Calculated properties

crystal & symmetry & system & functional & remark & result \\
\hline
extra magnesium atom in amorphous SiO$_2$ with an OH content of one group per six Si atoms & - & mean over cells' lowest sites & DFT (r2SCAN) & not checked against measurements; the glass is a bond-switching model & (+2/0) thermodynamic transition level above the valence band edge 3.30 eV \\
bixbyite Dy$_2$O$_3$ & - & molybdenum interstitial defect & r2SCAN with HSE06 band edges & a lower state may be missing; less sure for a partly filled d or f shell; the host's gap may be too narrow & (+2/+1) thermodynamic transition level above the valence band edge 3.16 eV; (+2/+1) thermodynamic transition level below the conduction band edge 2.30 eV; (+1/0) thermodynamic transition level above the valence band edge 4.19 eV; (+1/0) thermodynamic transition level below the conduction band edge 1.27 eV \\
α-quartz SiO$_2$ & #154 & substitutional zinc on the silicon site, net spin 2 μB at charge +2 and 1 μB at charge +1 & DD-r2SCAN & it has rearranged away from the named sites; the same atoms are lower as another defect; the spin is unsure & (+2/+1) thermodynamic transition level above the valence band edge 1.94 eV; (+2/+1) thermodynamic transition level below the conduction band edge 8.64 eV \\
2H-MoTe$_2$ & - & substitutional phosphorus on the molybdenum site & G₀W₀@r2SCAN + r2SCAN+rVV10 relaxation energies & not converged with the cell's size; not checked against measurements & (0/−1) thermodynamic transition level above the valence band edge 0.56 eV \\
α-GaN & - & iridium interstitial defect, net spin 1 μB at charge +2 and 0 μB at charge +1 & HISS & one charge is never the lowest (negative U); this method missed its lab check & (+2/+1) thermodynamic transition level above the valence band edge 1.29 eV; (+2/+1) thermodynamic transition level below the conduction band edge 2.77 eV \\
Re on Mo's site in free-standing monolayer MoSi2N4 & - & - & r2SCAN+rVV10 with spin–orbit coupling & a shallow level, mostly set by the cell's size; depends on the cell's size; such values missed their lab check & (+1/0) thermodynamic transition level above the valence band edge 1.43 eV; (+1/0) thermodynamic transition level below the conduction band edge 0.48 eV; Fermi-level position of the +1/0 charge-state transition, with the vacuum level as zero -4.05 eV \\
ordered In$_{0.125}$Al$_{0.875}$N & #8 & substitutional molybdenum on the indium site, an ordered alloy & DD-RSH-CAM & less sure for a partly filled d or f shell & (+3/+2) thermodynamic transition level above the valence band edge 1.41 eV; (+3/+2) thermodynamic transition level below the conduction band edge 3.82 eV; (+2/+1) thermodynamic transition level above the valence band edge 1.97 eV; (+2/+1) thermodynamic transition level below the conduction band edge 3.25 eV; (+1/0) thermodynamic transition level above the valence band edge 4.17 eV; (+1/0) thermodynamic transition level below the conduction band edge 1.06 eV \\
3C-SiC & #216 & arsenic interstitial defect & hybrid DFT (HSE06) & a lower state may be missing; the guest may have taken a host atom's site; this method missed its lab check & (+2/+1) thermodynamic transition level above the valence band edge 1.17 eV; (+2/+1) thermodynamic transition level below the conduction band edge 1.05 eV \\